DFT results

r2SCAN meta-GGA predicts that the (100) surface of Bi3Os3O11 [Pn-3] has a surface formation energy of 1.07 J m⁻².
r2SCAN+rVV10 gives PtMoS<sub>4</sub> [P6<sub>3</sub>/mmc] a volume of 18.9 Å³/atom.
r2SCAN+U gives CdFe<sub>4</sub>V<sub>2</sub>O<sub>12</sub> [P1] a volume of 12.2 Å³/atom.
r2SCAN meta-GGA predicts that Co4Ge5 [P-4c2] has a magnetic moment of 0.00 μ_B/atom.
r2SCAN meta-GGA gives Pa<sub>2</sub>HfO<sub>7</sub> [R-3m] a volume of 12.7 Å³/atom.
r2SCAN meta-GGA gives Ni<sub>2</sub>NbSi [I4/mmm] a volume of 13.1 Å³/atom.
r2SCAN+rVV10 gives ZnGa<sub>2</sub>As<sub>2</sub> [R-3m] a volume of 24.4 Å³/atom.
r2SCAN+U predicts that Cu<sub>2</sub>VO<sub>3</sub> [C2/m] has a magnetic moment of 0.17 μ_B/atom.